Calculated properties

N segregated to the Σ75 (3 $\bar{4}$ 0)/(2 $\bar{1}$1 10) asymmetric grain boundary (52.2°) in fcc Ir, putative ground state, 3.61 solutes/nm² by PBEsol (remark: not checked against measurements; the solute changed the boundary's structure) → E$_{seg}$ relative to the most stable site in bulk Ir, averaged per solute atom (negative if bound) -2.07 eV